1. orthorhombic GeSe, tantalum replacing germanium (Ta_Ge): r2SCAN+rVV10 (remark: the spin is unsure) Ta local moment for q = 0 (PAW sphere) 1.43 μB, Ta local moment for q = -1 (PAW sphere) 1.00 μB, Ta local moment for q = -2 (PAW sphere) 0.47 μB
2. Pb2ZrTiO6 (space group R3m, No. 160), interstitial tantalum (Ta_i): r2SCAN (remark: the spin is unsure; a lower state may be missing; the guest may have taken a host atom's site; this charge state isn't settled) Ta local moment for q = +4 (PAW sphere) 0.00 μB